Calculated properties

Compound	Space group	Theory	Remark	Formation energy from the elements [eV atom⁻¹]
Al2GaN6Sc3	#156	PET-MAD-S 1.6+D3(BJ) (machine-learned potential)	-	-1.59
Sc2Se3	#167	MS2	doubtful: it includes the strain energy of another functional's geometry	-1.80